Computed values

formula  system  theory  remark  out-of-plane polar cation-anion offset in cation plane 2 [Å]  out-of-plane polar cation-anion offset in cation plane 3 [Å]  out-of-plane polar cation-anion offset in cation plane 4 [Å]  out-of-plane polar cation-anion offset in cation plane 5 [Å]  out-of-plane polar cation-anion offset in cation plane 6 [Å]  out-of-plane polar cation-anion offset in cation plane 7 [Å]
a shorted capacitor of polar (Pca21) Hf0.5Zr0.5O2 (001) between Mo(110) electrodes  8 cation planes thick, ordered alloy, bcc Mo strained to fit the film, abrupt single-domain model, polarization counted from cubic fluorite, with La in place of all the outermost cations and 1/2 O removed for each outermost cation at its top interface, polarized away from the top interface, planes counted from the interface that the polarization points away from  r²SCAN+rVV10  not checked against measurements  0.37  0.26  0.26  0.26  0.27  0.26